Mo3As (P4/nmm) by r2SCAN meta-GGA → modulus of rigidity 111 GPa, modulus of elasticity 274 GPa
Pt3Si (C2/m) by GGA-PBEsol → modulus of rigidity 69 GPa, modulus of elasticity 188 GPa